DFT results

CoS6Ta2 (space group P-1, No. 2)
functional: r2SCAN+rVV10
cell volume per atom: 20 Å^3/atom

O4Sn2Zr (space group P4/mmm, No. 123)
functional: r2SCAN+rVV10
D_calc: 5.09 g/cm3
energy relative to competing phases: 118 meV/atom
cohesive energy Ec: 5.82 eV atom⁻¹

vanadium(V) oxide (space group C2, No. 5)
functional: r2SCAN+rVV10
D_calc: 3.26 g/cm3
cohesive energy Ec: 5.62 eV atom⁻¹
expt.: V2O5 (Pmmn): density 3.335 g/cm³, cohesive energy 5.6292 eV per atom (0 K)

RbTe2Ti (space group C2/m, No. 12)
functional: DFT (r2SCAN)
remark: the magnetic order is undecided
magnetization M: 0.0 μB per atom

CuF6Pd2 (space group P21/c, No. 14)
functional: r2SCAN+rVV10
cell volume per atom: 13 Å^3/atom

Cu2OsTeTi8 (space group P3m1, No. 156)
functional: HSE06+D3
remark: the magnetic order is undecided
maximum local moment m_max: 1.12 μB
spontaneous magnetization: 0.00 T
E(lowest non-FM order) − E(FM): -13 meV per magnetic atom

BeCr2N3 (space group Cmc21, No. 36)
functional: DFT (PBEsol)
formation enthalpy: -0.6 eV atom⁻¹

Sr2B (space group C2/m)
functional: DFT (r2SCAN)
maximum local moment m_max: 0.04 μB
spontaneous magnetization: 0.01 T
absolute DOS spin polarization at EF: 2 %
E(lowest non-FM order) − E(FM): 49 meV per magnetic atom

BaHfS2Se (space group P212121, No. 19)
functional: r2SCAN+rVV10
D_calc: 5.99 g/cm3
energy relative to competing phases: 21 meV/atom
cohesive energy Ec: 5.63 eV atom⁻¹

IrO5Sr2 (space group P21/c, No. 14)
functional: hybrid DFT (HSE06)
calculated direct band gap: 2.05 eV

CoMnRu4Sn2 (space group P4/mmm, No. 123)
functional: DFT (r2SCAN)
B0: 206 GPa

Fe4In5MnO15 (space group Cmcm, No. 63)
functional: r2SCAN+U
D_calc: 6.15 g/cm3
energy relative to competing phases: 7 meV/atom

MgN3Re (space group Ama2, No. 40)
functional: DFT (r2SCAN)
D_calc: 4.33 g/cm3
cohesive energy Ec: 5.05 eV atom⁻¹

CaHg2O3 (space group P63/mcm, No. 193)
functional: DFT (r2SCAN)
calculated VBM–CBM gap: 0.2 eV

TiPd2Zn (space group Fm-3m), double counting: fixed, bands: pbesol, kelvin: 600
functional: PBEsol+DMFT at 600 K with a fixed double counting, paramagnetic
energy gap from paramagnetic DMFT: 0.0 eV
m*/m_DFT from DMFT: 1.19
DMFT Sommerfeld coefficient Cel/T per formula unit: 8.2 mJ/(mol K²)
maximum persistent local magnetic moment along one axis in the paramagnetic state (DMFT): 0.28 μB
largest equal-time local moment ⟨m_z²⟩^(1/2) from dynamical mean-field theory (DMFT): 1.64 μB

Ga2O6Ru (space group Pna21, No. 33)
functional: DFT (r2SCAN)
magnetization M: 0.0 μB per atom